First-principles data

crystal	symmetry	method	result	expt.
LaAgOSe	P4/nmm	PBEsol	Debye temperature from elastic constants 282.5 K	-
AsGa₄P₃	R3m, no. 160	HSE06	calculated Eg 2.03 eV	GaP0.75As0.25 (alloy, F-43m): band gap = 2.12 eV (300 K, indirect, single-crystal epitaxial film, optical measurement)